a single Ni adatom at a close-packed step of Al(100)
functional: GGA-PBEsol
remark: the same calculation in r2SCAN+rVV10 missed its lab check on metal adatoms; the adatom is metastable, as it's lower once it enters or rearranges the surface
adsorption energy at the base of the step, with respect to an isolated atom (negative means binding): -5.894 eV

one Ta adatom at the A step of Pt(111), the step with a square microfacet
functional: RPBE
remark: the same calculation in r2SCAN+rVV10 missed its lab check on metal adatoms; the adatom is metastable, as it's lower once it enters or rearranges the surface
adsorption energy at the base of the step, with respect to an isolated atom (negative means binding): -8.811 eV

lone Co adatom at a step of Au(100) whose edge runs along a close-packed row
functional: RPBE
remark: the same calculation in r2SCAN+rVV10 missed its lab check on metal adatoms
adsorption energy at the base of the step, with respect to an isolated atom (negative means binding): -2.998 eV

lone Hf adatom on stepped Ir(111) at the B step (triangular microfacet)
functional: r2SCAN+rVV10
remark: this method missed its lab check on metal adatoms; the program warned about an electronic state
adsorption energy at the base of the step, with respect to an isolated atom (negative means binding): -9.232 eV

one Fe adatom at the A step of Re(0001), the step with a square microfacet
functional: r2SCAN+rVV10
remark: this method missed its lab check on metal adatoms
adsorption energy at the base of the step, with respect to an isolated atom (negative means binding): -5.125 eV

lone Ta adatom at a step of Nb(110) whose edge runs along a close-packed row
functional: GGA-PBEsol
remark: the same calculation in r2SCAN+rVV10 missed its lab check on metal adatoms
adsorption energy at the base of the step, with respect to an isolated atom (negative means binding): -8.160 eV

lone Ni adatom on stepped Zr(0001) at the B step (triangular microfacet)
functional: RPBE
remark: the same calculation in r2SCAN+rVV10 missed its lab check on metal adatoms; the adatom is metastable, as it's lower once it enters or rearranges the surface; the program warned about an electronic state; the slab's magnetism may be an artefact
adsorption energy at the base of the step, with respect to an isolated atom (negative means binding): -4.739 eV

lone Cr adatom at a step of Ag(100) whose edge runs along a close-packed row
functional: GGA-PBEsol
remark: the same calculation in r2SCAN+rVV10 missed its lab check on metal adatoms
adsorption energy at the base of the step, with respect to an isolated atom (negative means binding): -2.726 eV